Computed values

Crystal  Symmetry  Method  Remark  Formation energy [eV per atom]
GaSc₃Y₂N₆  C2/m, no. 12  DFT (PBE)  -  -1.42
VSn₂Te₃S₂Se  P3m1, no. 156  DFT-LDA  doubtful: it includes the strain energy of another functional's geometry  -0.28
Hf3S5Se  P3m1  DFT-LDA  doubtful: it includes the strain energy of another functional's geometry  -1.64
ZrGeSi2O8  C2  SevenNet-l3i5+D3(BJ) (machine-learned potential)  -  -2.55